Computed values

1. bare (100) face of TiN, Br atom (in Br3Si; bonded to Si) of reacted SiBr4 (split into Br3Si (on Ti) and Br (on Ti)), surface concentration Γ = 0.86 nm⁻²: PBEsol ΔSCF on r²SCAN+rVV10 geometries (remark: not checked against measurements; other products may be lower; a charge-transfer final state, so the main line may lie higher) Br 3d5/2 binding energy shift relative to Br bonded to Si in gas-phase SiBr4 (work function of the adsorbate-free surface added) -3.91 eV